Relaxed structures from a DFT study of interstitial O near the interface of orthorhombic Hf0.5Zr0.5O2(100) on amorphous SiO2

They can include metastable forms and reference structures, such as a clean host or a free molecule. Learned potentials proposed many of the starting structures, and made any amorphous part.

A periodic cell (Hf25O175Si37Zr25, charge +1, net moment 1 μB), relaxed in r2SCAN:
262
Lattice="11.3069 0 0 0.0483 11.343 0 0 0 25.8547" pbc="T T T"
O 1.643 9.976 0.018
O 0.718 1.094 0.06
O 2.903 5.963 0.135
O 4.995 7.48 0.141
O 6.724 1.06 0.224
O 7.254 8.867 0.244
O 9.314 1.933 0.266
O 0.369 6.864 0.281
O 4.846 4.058 0.409
Hf 3.347 8.889 0.631
Zr 9.126 4.149 0.942
Hf 1.102 5.04 0.975
Zr 11.28 8.792 1.019
Zr 2.445 1.924 1.077
Zr 4.701 5.771 1.313
Zr 6.814 10.669 1.321
Hf 5.966 2.808 1.406
Hf 8.282 7.418 1.384
Hf 10.441 0.719 1.484
O 2.995 10.916 1.704
O 10.935 3.643 1.805
O 6.644 6.197 1.833
O 4.278 1.679 1.915
O 1.801 8.304 1.851
O 8.728 10.872 1.862
O 7.746 3.415 2.456
O 2.058 3.511 2.473
O 9.973 8.01 2.498
O 0.968 1.17 2.573
O 8.945 5.683 2.571
O 4.176 8.075 2.553
O 11.05 10.314 2.618
O 3.255 5.689 2.689
O 5.46 10.312 2.66
O 6.546 1.214 2.8
O 0.704 6.045 2.939
O 7.495 8.692 2.932
O 5.31 4.122 2.999
O 2.986 10.781 3.049
O 9.817 1.688 3.187
Zr 2.465 7.428 3.604
Zr 0.277 2.977 3.658
Zr 7.096 5.201 3.668
Zr 9.236 9.754 3.695
Zr 4.826 0.706 3.791
Hf 10.332 6.383 3.994
Hf 5.626 8.686 3.967
Hf 8.013 1.91 4.076
Hf 3.447 4.178 4.057
Hf 1.076 11.014 4.107
O 5.815 6.607 4.443
O 3.52 2.081 4.508
O 10.305 4.305 4.528
O 1.235 8.891 4.481
O 8.083 11.166 4.561
O 9.579 8.174 5.041
O 0.457 1.411 5.118
O 7.297 3.641 5.09
O 2.76 5.903 5.138
O 5.025 10.441 5.123
O 8.485 5.917 5.217
O 3.938 8.173 5.223
O 1.699 3.639 5.256
O 10.7 10.483 5.263
O 6.182 1.37 5.363
O 4.699 4.336 5.739
O 0.192 6.592 5.718
O 6.958 8.886 5.666
O 2.457 11.153 5.663
O 9.146 2.093 5.834
Zr 2.322 1.889 6.328
Zr 9.114 4.178 6.337
Zr 4.583 6.435 6.291
Zr 0.081 8.682 6.28
Zr 6.872 10.938 6.345
Hf 8.127 7.498 6.597
Hf 3.646 9.761 6.644
Hf 10.356 0.729 6.692
Hf 5.868 2.973 6.715
Hf 1.377 5.216 6.682
O 6.441 6.291 7.106
O 1.932 8.614 7.122
O 4.151 1.804 7.211
O 10.963 4.041 7.182
O 8.693 10.897 7.203
O 0.849 1.189 7.639
O 9.899 8.017 7.644
O 3.163 5.729 7.71
O 5.413 10.298 7.708
O 7.637 3.507 7.757
O 11.045 10.28 7.834
O 8.788 5.766 7.855
O 4.288 8.055 7.85
O 6.542 1.228 8.001
O 2.008 3.464 7.96
O 7.515 8.632 8.325
O 5.244 4.016 8.448
O 0.762 6.331 8.357
O 3.062 10.889 8.367
O 9.782 1.812 8.464
Zr 6.953 5.294 8.947
Zr 2.523 7.495 8.904
Zr 9.227 9.791 8.919
Zr 4.764 0.705 9.004
Zr 0.201 2.957 8.994
Hf 10.222 6.484 9.204
Hf 1.22 10.889 9.171
Hf 5.705 8.771 9.319
Hf 7.939 1.994 9.394
Hf 3.431 4.105 9.392
O 1.208 8.824 9.649
O 5.69 6.674 9.69
O 10.312 4.418 9.84
O 3.535 2.029 10.021
O 8.293 11.335 9.993
O 0.638 1.277 10.138
O 9.616 8.212 10.247
O 2.727 5.889 10.282
O 5.144 10.525 10.297
O 7.302 3.766 10.435
O 8.416 6.04 10.419
O 10.721 10.441 10.383
O 3.899 8.27 10.549
O 6.195 1.513 10.659
O 1.609 3.606 10.661
O 7.037 9.01 10.947
O 11.318 6.603 11.04
O 4.666 4.361 11.079
O 2.248 10.883 11.134
O 9.164 2.262 11.177
Zr 9.044 4.338 11.527
Zr 4.45 6.471 11.483
Zr 0.159 8.726 11.471
Zr 2.181 1.598 11.556
Hf 9.999 0.463 11.7
Zr 6.751 11.012 11.723
Hf 1.23 5.323 11.897
Hf 8.248 7.618 11.862
Hf 5.897 3.092 12.147
O 6.391 6.444 12.169
O 1.86 8.272 12.291
Hf 3.367 9.581 12.343
O 10.869 4.038 12.55
O 0.273 1.523 12.628
O 8.476 11.162 12.63
O 3.018 5.843 12.873
O 9.91 8.23 12.894
O 3.472 0.971 12.99
O 8.781 5.863 13.019
O 10.988 10.376 12.971
O 5.2 10.412 13.129
O 6.079 1.309 13.174
O 7.443 3.863 13.24
O 4.623 7.804 13.206
O 1.889 3.296 13.318
Si 0.27 2.905 13.449
O 7.301 8.356 13.542
O 4.517 3.434 13.601
Si 6.118 7.304 13.592
Si 4.801 0.521 13.827
O 0.808 5.891 13.82
Si 10.356 9.315 14.044
Si 7.813 5.197 14.168
O 2.715 9.895 14.203
Si 3.159 3.519 14.435
Si 2.292 6.145 14.369
O 6.504 6.086 14.637
O 0.33 8.738 14.825
O 10.996 2.665 14.886
O 2.894 4.901 15.22
O 2.567 7.469 15.224
Si 1.895 8.948 15.209
O 9.218 9.607 15.152
O 4.742 0.65 15.451
O 2.863 2.351 15.517
O 8.7 4.946 15.485
O 0.337 0.245 15.971
Si 11.056 1.727 16.206
Si 4.084 1.8 16.423
O 9.547 7.314 16.405
O 5.079 3.085 16.595
Si 9.222 8.894 16.627
O 9.519 1.536 16.656
Si 9.438 5.731 16.71
O 1.793 9.546 16.729
O 10.835 4.975 17.036
Si 0.526 10.46 17.158
O 0.581 2.588 17.291
O 7.519 3.002 17.433
O 7.793 9.056 17.421
O 10.451 9.62 17.418
Si 6.045 3.491 17.827
O 3.631 1.371 17.928
Si 8.753 2.127 17.948
Si 11.15 3.781 18.104
O 8.645 5.537 18.082
O 6.088 5.077 18.178
O 0.795 11.302 18.51
O 9.813 3.079 18.738
O 8.182 0.89 18.799
Si 7.126 8.83 18.91
Si 7.355 5.728 18.994
O 5.552 2.644 19.118
O 5.53 9.042 19.231
O 0.801 4.309 19.266
O 7.312 7.29 19.322
Si 4.209 1.787 19.409
O 1.382 6.878 19.698
O 7.916 9.828 19.9
Si 0.355 10.939 20.019
Si 8.544 11.297 20.071
O 4.561 0.445 20.215
O 0.665 9.379 20.195
Si 1.226 5.397 20.349
O 10.115 11.188 20.29
O 7.527 4.913 20.37
O 3.306 2.636 20.473
O 3.168 8.694 20.456
Si 1.643 8.192 20.619
Si 4.769 8.755 20.656
O 1.092 0.555 21.044
O 2.637 5.044 21.043
O 5.115 4.351 21.276
O 7.877 0.666 21.358
O 5.263 7.382 21.365
Si 3.611 3.863 21.52
O 0.147 5.479 21.566
Si 6.662 4.522 21.67
Si 4.608 0.084 21.8
O 5.123 9.89 21.767
O 1.198 7.81 22.139
O 7.249 3.138 22.229
O 3.181 0.22 22.527
Si 1.629 0.65 22.547
Si 7.172 1.554 22.464
O 5.641 1.046 22.601
O 6.718 5.716 22.771
Si 0.504 6.485 22.788
Si 5.587 6.873 22.867
O 3.471 3.532 23.115
O 1.424 2.108 23.221
O 0.833 10.991 23.524
O 4.264 6.258 23.575
O 10.482 6.728 23.665
O 8.023 1.33 23.832
O 1.66 5.878 23.754
O 6.169 8.123 23.751
Si 2.556 2.757 24.218
Si 2.939 6.585 24.456
O 2.842 8.168 24.692
O 3.284 1.606 25.101
Si 0.67 11.027 25.11
Si 5.889 8.601 25.248
Si 7.905 1.893 25.308
Si 10.239 6.467 25.256
O 1.914 3.546 25.551
O 10.736 4.831 25.561
O 7.424 3.406 25.666
O 5.076 9.95 25.705
O 8.681 5.919 25.795
O 9.691 8.021 25.793
O 10.566 10.519 25.766

A periodic cell (Hf25O175Si37Zr25), relaxed in r2SCAN:
262
Lattice="11.3069 0 0 0.0483 11.343 0 0 0 25.8547" pbc="T T T"
O 0.643 1.167 0.009
O 2.898 5.91 0.109
O 4.93 7.586 0.126
O 6.706 1.086 0.203
O 9.31 1.858 0.271
O 0.35 6.771 0.312
O 7.271 8.836 0.273
O 4.951 4.167 0.381
Hf 3.38 9.167 0.623
Hf 1.12 4.95 0.947
Zr 9.131 4.123 0.952
Zr 2.488 1.746 1.055
Zr 11.253 8.636 1.147
Zr 4.668 5.854 1.296
Zr 6.815 10.698 1.301
Hf 5.96 2.846 1.385
Hf 8.252 7.396 1.409
Hf 10.467 0.63 1.461
O 10.929 3.698 1.846
O 1.84 8.409 1.768
O 8.77 10.77 1.779
O 2.867 10.939 1.813
O 4.316 1.743 1.925
O 6.611 6.232 1.852
O 7.722 3.411 2.449
O 2.058 3.418 2.468
O 9.927 7.965 2.549
O 0.903 1.136 2.554
O 3.203 5.649 2.647
O 8.919 5.658 2.596
O 4.176 8.051 2.593
O 5.447 10.278 2.615
O 11.024 10.261 2.682
O 6.583 1.164 2.767
O 5.303 4.13 3.012
O 0.712 6.139 2.956
O 7.492 8.667 2.979
O 9.794 1.664 3.131
O 3.053 10.925 3.264
Zr 0.279 2.919 3.643
Zr 2.46 7.415 3.566
Zr 7.075 5.193 3.673
Zr 9.224 9.729 3.726
Zr 4.819 0.69 3.754
Hf 3.44 4.15 4.034
Hf 10.331 6.346 4.018
Hf 5.617 8.685 3.968
Hf 8.012 1.898 4.057
Hf 1.129 10.962 4.07
O 3.554 2.084 4.549
O 10.318 4.283 4.534
O 5.816 6.604 4.468
O 1.234 8.844 4.476
O 8.092 11.16 4.556
O 0.477 1.364 5.099
O 7.303 3.626 5.086
O 2.764 5.892 5.117
O 9.582 8.144 5.061
O 5.047 10.435 5.13
O 8.477 5.894 5.24
O 3.939 8.167 5.247
O 1.689 3.62 5.252
O 10.71 10.445 5.294
O 6.198 1.363 5.36
O 4.698 4.331 5.74
O 0.18 6.566 5.747
O 6.973 8.884 5.688
O 2.43 11.129 5.745
O 9.168 2.074 5.816
Zr 2.327 1.864 6.32
Zr 9.117 4.154 6.331
Zr 4.58 6.424 6.282
Zr 0.085 8.667 6.283
Zr 6.869 10.935 6.341
Hf 8.126 7.485 6.603
Hf 3.653 9.75 6.644
Hf 10.37 0.698 6.672
Hf 5.86 2.959 6.7
Hf 1.381 5.195 6.673
O 6.437 6.286 7.121
O 1.934 8.596 7.134
O 4.154 1.789 7.227
O 10.965 4.027 7.19
O 8.694 10.886 7.21
O 0.84 1.184 7.645
O 3.159 5.717 7.708
O 9.899 8.007 7.657
O 5.42 10.288 7.718
O 7.631 3.493 7.751
O 11.049 10.265 7.85
O 8.789 5.748 7.866
O 4.289 8.043 7.871
O 6.543 1.215 8.009
O 2.011 3.447 7.963
O 7.519 8.615 8.348
O 0.764 6.313 8.368
O 3.072 10.871 8.402
O 9.777 1.804 8.465
O 5.243 4.007 8.452
Zr 6.95 5.284 8.94
Zr 2.519 7.484 8.9
Zr 9.229 9.783 8.919
Zr 4.764 0.693 9.008
Zr 0.196 2.943 8.986
Hf 10.222 6.474 9.203
Hf 1.223 10.881 9.172
Hf 5.705 8.763 9.322
Hf 7.94 1.984 9.387
Hf 3.43 4.096 9.384
O 5.692 6.665 9.704
O 1.213 8.815 9.663
O 10.31 4.409 9.846
O 3.539 2.022 10.031
O 8.296 11.328 10.007
O 0.64 1.266 10.144
O 2.731 5.878 10.286
O 9.617 8.203 10.257
O 5.149 10.514 10.31
O 7.302 3.756 10.437
O 8.415 6.033 10.427
O 10.722 10.433 10.39
O 3.897 8.261 10.568
O 6.196 1.504 10.669
O 1.607 3.599 10.663
O 11.32 6.597 11.045
O 7.034 9.002 10.966
O 4.664 4.351 11.085
O 9.164 2.258 11.183
O 2.251 10.877 11.151
Zr 9.044 4.331 11.525
Zr 4.455 6.46 11.483
Zr 0.157 8.719 11.472
Zr 2.182 1.594 11.555
Hf 9.995 0.458 11.699
Zr 6.751 11.007 11.729
Hf 1.234 5.317 11.89
Hf 8.248 7.61 11.863
Hf 5.898 3.085 12.142
O 6.393 6.435 12.179
O 1.852 8.271 12.312
Hf 3.367 9.568 12.342
O 10.87 4.038 12.548
O 0.271 1.521 12.635
O 8.476 11.161 12.641
O 3.014 5.845 12.875
O 9.907 8.225 12.902
O 3.47 0.989 13.004
O 8.782 5.855 13.029
O 10.986 10.375 12.976
O 5.19 10.414 13.141
O 6.079 1.307 13.185
O 7.441 3.855 13.246
O 4.624 7.796 13.216
O 1.891 3.301 13.316
Si 0.273 2.907 13.444
O 4.525 3.442 13.612
Si 6.118 7.297 13.598
O 7.303 8.346 13.556
Si 4.796 0.526 13.833
O 0.803 5.89 13.818
Si 10.35 9.316 14.044
Si 7.807 5.19 14.17
O 2.713 9.896 14.211
Si 3.16 3.528 14.431
Si 2.285 6.151 14.367
O 6.497 6.078 14.645
O 0.318 8.744 14.841
O 11.005 2.683 14.887
O 2.891 4.909 15.22
O 2.551 7.471 15.233
Si 1.886 8.955 15.213
O 9.208 9.61 15.151
O 4.738 0.661 15.461
O 2.859 2.365 15.521
O 8.682 4.945 15.499
O 0.326 0.256 15.963
Si 11.058 1.742 16.201
Si 4.078 1.815 16.428
O 9.515 7.318 16.423
O 9.517 1.558 16.641
O 5.073 3.099 16.609
Si 9.204 8.904 16.625
Si 9.417 5.733 16.722
O 1.78 9.559 16.735
O 10.819 4.983 17.036
Si 0.507 10.471 17.152
O 0.577 2.602 17.294
O 7.513 3.004 17.44
O 7.776 9.086 17.417
O 10.436 9.626 17.416
Si 6.042 3.493 17.842
O 3.617 1.391 17.932
Si 8.753 2.128 17.941
Si 11.139 3.791 18.105
O 8.641 5.527 18.105
O 6.089 5.075 18.209
O 0.75 11.335 18.496
O 9.808 3.077 18.741
O 8.195 0.877 18.778
Si 7.113 8.85 18.906
Si 7.353 5.739 19.018
O 5.554 2.635 19.127
O 5.517 9.059 19.228
O 0.778 4.334 19.269
O 7.308 7.309 19.3
Si 4.194 1.803 19.417
O 1.328 6.915 19.699
O 7.906 9.838 19.904
Si 0.344 10.99 20.02
Si 8.533 11.309 20.074
O 4.53 0.455 20.218
O 0.697 9.441 20.203
Si 1.193 5.431 20.35
O 10.101 11.197 20.32
O 7.526 4.968 20.421
O 3.297 2.669 20.471
O 3.165 8.662 20.472
Si 1.621 8.216 20.633
Si 4.765 8.761 20.658
O 1.079 0.648 21.003
O 2.616 5.086 21.017
O 5.095 4.4 21.22
O 7.834 0.703 21.329
O 5.304 7.403 21.359
Si 3.597 3.914 21.503
O 0.122 5.499 21.571
Si 6.623 4.55 21.69
Si 4.577 0.091 21.804
O 5.106 9.901 21.766
O 1.141 7.84 22.141
O 7.193 3.153 22.235
O 3.141 0.21 22.503
Si 1.604 0.702 22.518
Si 7.139 1.567 22.465
O 5.611 1.052 22.602
O 6.63 5.706 22.829
Si 0.466 6.506 22.8
Si 5.556 6.922 22.886
O 3.488 3.625 23.104
O 1.484 2.16 23.205
O 0.74 11.081 23.465
O 4.174 6.449 23.57
O 10.443 6.719 23.68
O 8.013 1.328 23.813
O 1.63 5.92 23.757
O 6.21 8.143 23.754
Si 2.598 2.823 24.216
Si 2.86 6.671 24.513
O 2.624 8.218 24.855
O 3.399 1.724 25.086
Si 0.911 11.094 25.068
Si 5.922 8.63 25.249
Si 7.914 1.884 25.301
Si 10.219 6.415 25.271
O 1.895 3.535 25.54
O 10.709 4.769 25.524
O 2.35 10.593 25.508
O 7.47 3.404 25.639
O 5.209 10.042 25.644
O 8.664 5.886 25.825
O 9.688 7.97 25.829
O 11.006 10.313 25.848

A periodic cell (Hf25O175Si37Zr25), relaxed in r2SCAN:
262
Lattice="11.3069 0 0 0.0483 11.343 0 0 0 25.8547" pbc="T T T"
O 9.708 7.98 0.023
O 2.913 5.998 0.129
O 5.013 7.584 0.113
O 11.211 10.257 0.075
O 6.743 1.044 0.197
O 7.313 8.841 0.22
O 9.325 1.874 0.302
O 0.392 6.805 0.283
O 2.493 10.866 0.323
O 4.87 4.104 0.411
Hf 3.57 9.171 0.841
Zr 2.438 1.861 0.977
Zr 9.129 4.128 0.969
Hf 1.114 4.999 0.98
Zr 11.278 8.587 1.233
Zr 4.66 5.844 1.31
Zr 6.837 10.655 1.308
Hf 5.925 2.794 1.37
Hf 8.229 7.387 1.403
Hf 10.484 0.61 1.467
O 4.26 1.595 1.827
O 10.94 3.676 1.83
O 6.622 6.17 1.835
O 1.892 8.459 1.798
O 8.8 10.759 1.761
O 7.7 3.354 2.448
O 0.965 1.065 2.511
O 2.041 3.42 2.456
O 4.258 7.875 2.51
O 5.306 10.187 2.474
O 8.919 5.627 2.591
O 9.867 7.948 2.582
O 3.166 5.631 2.651
O 11.02 10.239 2.716
O 6.537 1.087 2.759
O 0.679 6.154 2.894
O 7.434 8.726 2.921
O 5.272 4.065 3.005
O 2.992 10.83 2.96
O 9.806 1.632 3.126
Zr 0.267 2.86 3.64
Zr 2.448 7.428 3.576
Zr 4.753 0.639 3.7
Zr 7.068 5.146 3.669
Zr 9.24 9.708 3.751
Hf 5.59 8.646 3.95
O 2.975 9.692 3.874
Hf 7.993 1.862 4.046
Hf 3.408 4.129 4.028
Hf 10.326 6.345 4.033
Hf 1.185 10.83 4.074
O 5.821 6.561 4.447
O 3.511 2.026 4.481
O 10.32 4.246 4.508
O 0.916 8.564 4.456
O 8.085 11.137 4.539
O 0.482 1.3 5.07
O 7.291 3.588 5.082
O 2.71 5.866 5.121
O 9.5 8.118 5.089
O 5.078 10.419 5.082
O 1.67 3.582 5.239
O 8.46 5.852 5.221
O 6.175 1.339 5.33
O 3.968 8.072 5.274
O 10.708 10.401 5.303
O 4.668 4.283 5.723
O 6.934 8.845 5.663
O 9.161 2.042 5.792
O 0.057 6.451 5.813
O 2.395 11.147 5.821
Zr 2.297 1.837 6.317
Zr 9.115 4.128 6.313
Zr 4.564 6.359 6.293
Zr 11.336 8.598 6.318
Zr 6.849 10.914 6.32
Hf 8.087 7.454 6.595
Hf 3.636 9.718 6.597
Hf 10.366 0.661 6.652
Hf 5.853 2.919 6.688
Hf 1.353 5.151 6.677
O 6.418 6.242 7.111
O 1.92 8.563 7.085
O 4.136 1.765 7.201
O 10.948 3.965 7.188
O 8.68 10.851 7.185
O 0.816 1.169 7.652
O 7.622 3.461 7.741
O 3.141 5.682 7.713
O 9.849 7.976 7.673
O 5.389 10.266 7.679
O 8.771 5.713 7.856
O 4.265 8.02 7.869
O 11.027 10.24 7.855
O 6.524 1.188 7.986
O 1.988 3.424 7.962
O 7.486 8.6 8.327
O 5.23 3.98 8.437
O 0.746 6.301 8.365
O 3.057 10.822 8.399
O 9.755 1.765 8.458
Zr 6.939 5.25 8.934
Zr 2.502 7.466 8.887
Zr 9.201 9.768 8.912
Zr 4.736 0.665 8.983
Zr 0.17 2.909 8.986
Hf 10.199 6.451 9.2
Hf 1.208 10.863 9.165
Hf 5.682 8.741 9.303
Hf 7.922 1.96 9.373
Hf 3.414 4.075 9.372
O 1.199 8.799 9.647
O 5.682 6.64 9.69
O 10.295 4.388 9.84
O 3.511 1.995 10.002
O 8.256 11.305 9.979
O 0.61 1.241 10.157
O 2.718 5.862 10.277
O 9.6 8.186 10.253
O 5.141 10.494 10.286
O 7.291 3.737 10.436
O 8.401 6.014 10.42
O 10.699 10.413 10.386
O 3.884 8.239 10.558
O 6.174 1.491 10.651
O 1.594 3.58 10.657
O 11.303 6.58 11.039
O 7.019 8.981 10.951
O 4.652 4.328 11.071
O 2.247 10.865 11.144
O 9.155 2.238 11.171
Zr 2.175 1.584 11.547
Zr 9.036 4.314 11.52
Zr 4.45 6.44 11.469
Zr 0.141 8.702 11.462
Hf 10.01 0.451 11.696
Zr 6.749 10.993 11.701
Hf 1.227 5.304 11.88
Hf 8.239 7.6 11.855
Hf 5.9 3.076 12.134
O 6.386 6.418 12.171
O 1.839 8.257 12.299
Hf 3.363 9.546 12.319
O 10.862 4.026 12.545
O 8.478 11.136 12.61
O 0.269 1.514 12.652
O 3.008 5.835 12.862
O 9.898 8.225 12.902
O 3.479 1.01 12.986
O 8.78 5.85 13.015
O 10.996 10.368 12.968
O 5.179 10.412 13.115
O 6.092 1.298 13.166
O 4.617 7.785 13.201
O 1.89 3.305 13.302
O 7.446 3.848 13.251
Si 0.275 2.907 13.448
O 7.294 8.335 13.548
O 4.531 3.447 13.603
Si 6.11 7.285 13.587
Si 4.801 0.526 13.808
O 0.797 5.885 13.807
Si 10.353 9.317 14.038
Si 7.811 5.193 14.166
O 2.712 9.894 14.185
Si 3.161 3.532 14.415
Si 2.279 6.148 14.352
O 6.492 6.069 14.637
O 0.32 8.744 14.836
O 11.025 2.706 14.903
O 2.887 4.909 15.208
O 2.553 7.469 15.213
Si 1.892 8.954 15.192
O 9.223 9.636 15.151
O 4.757 0.678 15.435
O 2.857 2.365 15.502
O 8.7 4.994 15.496
O 0.371 0.293 15.988
Si 11.067 1.765 16.216
Si 4.097 1.837 16.392
O 9.547 7.364 16.441
O 9.519 1.561 16.635
O 5.061 3.152 16.553
Si 9.241 8.953 16.636
Si 9.43 5.778 16.724
O 1.813 9.564 16.712
O 10.823 5.012 17.05
Si 0.572 10.499 17.162
O 0.559 2.624 17.328
O 7.506 3.072 17.342
O 7.813 9.143 17.431
O 10.477 9.684 17.413
Si 6.043 3.578 17.766
O 3.669 1.404 17.901
Si 8.709 2.171 17.89
Si 11.103 3.813 18.121
O 6.101 5.159 18.146
O 8.649 5.583 18.108
O 0.89 11.328 18.519
O 8.082 0.952 18.731
O 9.752 3.107 18.718
Si 7.104 8.908 18.898
Si 7.348 5.803 19
O 5.564 2.748 19.068
O 5.491 9.075 19.174
O 0.707 4.332 19.322
O 7.321 7.372 19.309
Si 4.254 1.849 19.368
O 1.316 6.907 19.687
O 7.833 9.935 19.912
Si 8.468 0.047 20.008
Si 0.342 10.952 19.994
O 0.579 9.375 20.111
O 10.094 11.254 20.105
O 4.705 0.53 20.159
O 3.302 2.659 20.419
O 7.492 5.019 20.398
Si 1.185 5.438 20.364
O 3.115 8.736 20.415
Si 1.584 8.234 20.585
Si 4.723 8.795 20.599
O 2.64 5.097 20.951
O 1.014 0.453 21.15
O 5.097 4.361 21.224
O 7.992 0.822 21.317
O 5.235 7.43 21.311
Si 3.584 3.907 21.454
O 0.171 5.527 21.63
Si 4.696 0.148 21.739
Si 6.616 4.586 21.681
O 5.101 9.926 21.703
O 1.123 7.915 22.112
O 7.245 3.224 22.253
O 3.271 0.376 22.409
Si 7.246 1.633 22.459
Si 1.702 0.647 22.584
O 5.745 1.05 22.575
O 6.575 5.757 22.802
Si 0.474 6.594 22.818
Si 5.523 6.99 22.845
O 3.401 3.664 23.052
O 1.423 2.127 23.18
O 4.143 6.598 23.579
O 10.436 6.768 23.686
O 6.226 8.204 23.685
O 1.201 10.922 23.687
O 8.091 1.383 23.82
O 1.646 6.112 23.811
Si 2.533 2.851 24.16
Si 2.876 6.844 24.581
O 3.338 1.737 24.997
O 2.721 8.403 25.015
Si 5.959 8.647 25.196
Si 7.937 1.883 25.323
Si 10.223 6.445 25.277
Si 1.15 11.088 25.28
O 1.89 3.584 25.513
O 10.715 4.809 25.553
O 5.248 10.053 25.609
O 7.445 3.391 25.67
O 0.626 1.212 25.826
O 8.662 5.898 25.811
